| crystal | space group | system | method | calculated energy band gap [eV] | experimental value |
|---|---|---|---|---|---|
| CaAl2Te4 | P4/nbm | - | PBEsol | 1.20 | - |
| Pd2AgB | R3m | - | r²SCAN+SOC | 0.00 | - |
| In3AlNSb3 | Amm2, #38 | [010]–[001] shear strain: +1.5% | HSE06 | 0.00 | - |
| CuInTe2 | I-42d, #122 | ε_[100] = -1%, uniaxial | WC | 0.00 | unstrained CuInTe2 (I-42d): band gap = 0.96 eV |
| SICl | P1, #1 | same cell size and shape as SeICl | evGW0@r²SCAN | 3.37 | - |
| Ga2Al3As5 | Cm | at 2 GPa | HSE06 | 2.02 | - |
| TiMo2SnS8 | P2/m | - | HSE06+D3(BJ) | 0.00 | - |
| Rb2LuSbTe4 | P2/m, #10 | - | HSE06 | 1.71 | - |